Ca₂GaGe [Amm2] | r²SCAN | spin polarisation of the current, negative for the minority spin 0.00 % | lowest plasma frequency of any direction 1.27 eV | highest plasma frequency of any direction 3.99 eV | resistivity times mean free path 38.1 10⁻¹⁶ Ω m² | resistivity times mean free path, along the best axis 16.8 10⁻¹⁶ Ω m² | resistivity times mean free path, along the worst axis 124.9 10⁻¹⁶ Ω m²
Cu₄MoSi₃ [P4/mmm] | r²SCAN | spin polarisation of the current, negative for the minority spin 0.00 % | lowest plasma frequency of any direction 4.56 eV | highest plasma frequency of any direction 4.82 eV | resistivity times mean free path 13.6 10⁻¹⁶ Ω m² | resistivity times mean free path, along the best axis 13.1 10⁻¹⁶ Ω m² | resistivity times mean free path, along the worst axis 13.9 10⁻¹⁶ Ω m²
Hf₂RbSe₆ [Immm] | r2SCAN+rVV10 | spin polarisation of the current, negative for the minority spin 0.00 % | root-mean-square Fermi velocity 16.37 10⁵ m/s | lowest plasma frequency of any direction 0.06 eV | resistivity times mean free path 41.2 10⁻¹⁶ Ω m² | resistivity times mean free path, along the best axis 13.8 10⁻¹⁶ Ω m² | plasma frequency along a 0.39 eV
As₂Li₄Y [R-3m] | r²SCAN | spin polarisation of the current, negative for the minority spin 0.00 % | lowest plasma frequency of any direction 3.03 eV | highest plasma frequency of any direction 3.40 eV | resistivity times mean free path 26.5 10⁻¹⁶ Ω m² | resistivity times mean free path, along the best axis 23.3 10⁻¹⁶ Ω m² | resistivity times mean free path, along the worst axis 28.4 10⁻¹⁶ Ω m²
ditantalum silicide [I4/mcm] | r²SCAN | spin polarisation of the current, negative for the minority spin 0.00 % | lowest plasma frequency of any direction 3.29 eV | highest plasma frequency of any direction 3.95 eV | resistivity times mean free path 17.2 10⁻¹⁶ Ω m² | resistivity times mean free path, along the best axis 14.9 10⁻¹⁶ Ω m² | resistivity times mean free path, along the worst axis 18.7 10⁻¹⁶ Ω m²
B20 rhenium monosilicide | r²SCAN | spin polarisation of the current, negative for the minority spin 0.00 % | lowest plasma frequency of any direction 3.66 eV | highest plasma frequency of any direction 3.66 eV | resistivity times mean free path 13.2 10⁻¹⁶ Ω m² | resistivity times mean free path, along the best axis 13.2 10⁻¹⁶ Ω m² | resistivity times mean free path, along the worst axis 13.2 10⁻¹⁶ Ω m²
Ge₃Hf₅ [I4/mcm] | r²SCAN | spin polarisation of the current, negative for the minority spin 0.00 % | lowest plasma frequency of any direction 1.75 eV | highest plasma frequency of any direction 3.28 eV | resistivity times mean free path 28.0 10⁻¹⁶ Ω m² | resistivity times mean free path, along the best axis 16.5 10⁻¹⁶ Ω m² | resistivity times mean free path, along the worst axis 42.8 10⁻¹⁶ Ω m²
GePt₃Y [P4mm] | r2SCAN+rVV10 | spin polarisation of the current, negative for the minority spin 0.00 % | root-mean-square Fermi velocity 6.22 10⁵ m/s | lowest plasma frequency of any direction 4.39 eV | resistivity times mean free path 14.0 10⁻¹⁶ Ω m² | resistivity times mean free path, along the best axis 10.2 10⁻¹⁶ Ω m² | resistivity times mean free path, along the worst axis 17.1 10⁻¹⁶ Ω m²